Simulation summary

Fe₄Zn₅ in I4/mmm
functional: the RPA on formation and cohesion (on r2SCAN's orbitals)
cohesive energy in the random-phase approximation: 2.48 eV atom⁻¹
RPA energy of formation ΔEf: 0.01 eV atom⁻¹

BeSiAsP in Cc
functional: the RPA on formation and cohesion (on r2SCAN's orbitals)
cohesive energy in the random-phase approximation: 3.85 eV atom⁻¹

AuCu3-type ScIn₃
functional: the RPA on formation and cohesion (on r2SCAN's orbitals)
cohesive energy in the random-phase approximation: 3.17 eV atom⁻¹

PbZrO4 in I41/a
functional: the RPA on formation and cohesion (on r2SCAN's orbitals)
cohesive energy in the random-phase approximation: 5.41 eV atom⁻¹

chalcopyrite AgAlTe₂
functional: the RPA on formation and cohesion (on r2SCAN's orbitals)
cohesive energy in the random-phase approximation: 3.08 eV atom⁻¹
RPA energy of formation ΔEf: -0.48 eV atom⁻¹

ordered BeTe₀.₅Se₀.₅ in I4̄2d
functional: the RPA on formation and cohesion (on r2SCAN's orbitals)
cohesive energy in the random-phase approximation: 3.52 eV atom⁻¹
RPA energy of formation ΔEf: -0.78 eV atom⁻¹

Hf₅MnRu₄ in P4/mmm
functional: the RPA on formation and cohesion (on r2SCAN's orbitals)
cohesive energy in the random-phase approximation: 6.74 eV atom⁻¹

HfCoAs in Pnma
functional: the RPA on formation and cohesion (on r2SCAN's orbitals)
cohesive energy in the random-phase approximation: 5.28 eV atom⁻¹

PtIn₂ in Fm3̄m
functional: the RPA on formation and cohesion (on r2SCAN's orbitals)
cohesive energy in the random-phase approximation: 4.05 eV atom⁻¹

Mg₂Pt₃O₈ in R3̄m
functional: the RPA on formation and cohesion (on r2SCAN's orbitals)
cohesive energy in the random-phase approximation: 4.31 eV atom⁻¹
RPA energy of formation ΔEf: -1.302 eV atom⁻¹

B₆As in R3̄m
functional: the RPA on formation and cohesion (on r2SCAN's orbitals)
cohesive energy in the random-phase approximation: 5.41 eV atom⁻¹

BaSr₂MgSi₂O₈ in P3̄m1
functional: the RPA on formation and cohesion (on r2SCAN's orbitals)
cohesive energy in the random-phase approximation: 5.81 eV atom⁻¹
RPA energy of formation ΔEf: -3.32 eV atom⁻¹